{"compound": "ZnHg2CdTe4", "space_group": "P-4m2, #115", "method": "LDA", "formation energy from the elements [eV/atom]": -0.24}